Computed values

CuAgCa$_4$N$_2$ (Amm2), (010) face, film thickness 7.0 Å | optB88-vdW (remark: doubtful: it includes the strain energy of another functional's geometry) | E$_{surf}$ 1.2 J/m^2
Co3NiSiGe (Pmn21), (100) surface, 7.4 Å film | MACE-MPA-0 (machine-learned potential) | E$_{surf}$ 2.0 J/m^2
molybdenum diphosphide (Cmc2$_1$), (100) face, film thickness 7.8 Å | r²SCAN | E$_{surf}$ 2.4 J/m^2
Mn$_2$TiSb (Fm$\bar{3}$m), (110) face, film thickness 6.4 Å | vdW-DF2 (remark: doubtful: it includes the strain energy of another functional's geometry) | E$_{surf}$ 1.0 J/m^2
TaZrSi (P4/nmm), (100) face, film thickness 3.8 Å | optB88-vdW (remark: doubtful: it includes the strain energy of another functional's geometry) | E$_{surf}$ 2.4 J/m^2
VTi$_2$Zr$_2$N$_5$ (I4mm), (110) face, film thickness 6.5 Å | PBEsol | E$_{surf}$ 1.3 J/m^2
Fr4RbBr5 (Immm), (010) surface, 3.6 Å film | r2SCAN+SOC (remark: doubtful: it includes the strain energy of another functional's geometry) | E$_{surf}$ 0.1 J/m^2
W$_2$Ti (I4/mmm), (110) face, film thickness 11.1 Å | r²SCAN | E$_{surf}$ 2.8 J/m^2
Pt$_2$Hf$_3$Sc (Pmc2$_1$), (010) face, film thickness 8.1 Å | MS0 (remark: doubtful: it includes the strain energy of another functional's geometry) | E$_{surf}$ 2.1 J/m^2
AlGa$_2$Ta (I4/mmm), (100) face, film thickness 11.4 Å | HSE03 (remark: doubtful: it includes the strain energy of another functional's geometry) | E$_{surf}$ 1.7 J/m^2
CuAuPt$_4$ (P4/mmm), (101) face, film thickness 10.7 Å | PET-OMat-S (machine-learned potential) | E$_{surf}$ 1.5 J/m^2
ZrTi3Ge2 (I4mm), (100) surface, 5.6 Å film | HSE06 (remark: doubtful: it includes the strain energy of another functional's geometry) | E$_{surf}$ 2.2 J/m^2